DFT results

| formula | symmetry | system | functional | result |
|---|---|---|---|---|
| Ga6Se5S | - | Te_Se (site 4 of 5) in a sheet, substitution level 1/15 | HISS | calculated widest gap near the Fermi level 3.240 eV; calculated gap between filled and empty levels 3.240 eV |
| orthorhombic intermetallic Ti4FeNi | Cmmm | (1 0 0) face, 8.4-Å-thick slab | r²SCAN-L | work function 3.9 eV |